Calculated properties

Ga4Al2N5P (space group P3m1) | DFT (PBEsol) | calculated band gap: 0.00 eV
WCr3O12 (space group Pmm2), using the WRe3O12 cell parameters | rVV10 | calculated band gap: 0.00 eV